DFT (LDA) gives the (100) FeB-type HfSi surface (3.4 Å film) (remark: doubtful) a work function of 2.99 eV.
DFT-PBEsol gives the (001) surface of B20 NiSi in P213 (4.5 Å film) a work function of 4.81 eV. In experiments on NiSi (Pnma), the work function is 4.7 eV.
DFT-PBE gives the (100) Ag₃Sb surface in Pmmn (4.8 Å film) a work function of 4.30 eV.
DFT-PBEsol gives the (100) surface of Fe2InSb in P21 (5.0 Å film) a work function of 4.31 eV.
PBE+D3(BJ) predicts that chlorine on the selenium site (site 5 of 5) in a sheet of Ga₆Se₅S (1 in 15) (remark: doubtful) has a work function of 3.58 eV.
DFT-PBE predicts that the (101) CuAl2-type Ta₂Ni surface in I4/mcm (9.6 Å film) has a work function of 4.26 eV.
DFT-PBE gives the (100) La₃Ni₂B₂N₃ surface in I4/mmm (3.7 Å film) a work function of 2.42 eV.
PBE+D2 gives the (100) surface of InAl6 in C2/m (4.7 Å film) a work function of 4.09 eV.
DFT-PBEsol gives the (010) Pb₂SeTe surface in Pmc2₁ (22.6 Å film) a work function of 3.62 eV.
DFT-PBE predicts that the (010) TiW₅ surface in Cmmm (6.7 Å film) has a work function of 4.91 eV.
DFT-PBE predicts that a slab model of the (010) surface of PtNiGe₂ (about 11 Å thick (on the ordered crystal's own axes)) has a work function of 4.64 eV.
RPBE gives the (001) Ta₂NbSi₆ surface in C222 (13.1 Å film) a work function of 3.89 eV.
r²SCAN+rVV10 predicts that the (110) surface of MnCo2Ni in Pmm2 (8.2 Å film) has a work function of 4.79 eV.
DFT-PBEsol gives the (0001) HfZr₄Se₁₀ surface in R-3m (15.0 Å film) a work function of 4.87 eV.
DFT-PBEsol gives the (101) CaCo₂As₂ surface in I4/mmm (11.0 Å film) a work function of 4.60 eV.
DFT (r2SCAN) predicts that the (100) AgCu₂Al₃ surface in C2 (4.5 Å film) has a work function of 4.53 eV.
DFT-PBE predicts that the (100) orthorhombic PtGe surface (11.7 Å film) has a work function of 4.76 eV.
r²SCAN+SOC predicts that the (11-20) surface of PbSi7 in R3m (3.9 Å film) has a work function of 4.49 eV.
DFT-PBE gives the (110) CoNiB₂ surface in Amm2 (6.2 Å film) a work function of 5.34 eV.
DFT-PBEsol gives the (010) surface of HfTiSi2 in Pmc21 (15.3 Å film) a work function of 3.98 eV.
DFT (r2SCAN) predicts that the (110) surface of Ni3In2Bi2 in C2/m (7.9 Å film) has a work function of 4.24 eV.
DFT-PBE gives a sheet of ZrPtS2Te2 in Pm (2 layers) (remark: doubtful) a work function of 4.31 eV.
DFT (LDA) predicts that the (001) cubic ZrC surface (11.8 Å film) has a work function of 4.42 eV. Experimentally, ZrC (Fm-3m) has a work function of 3.8 eV.
DFT-PBEsol predicts that the (11-20) surface of TiRh in R-3m (10.2 Å film) has a work function of 3.91 eV.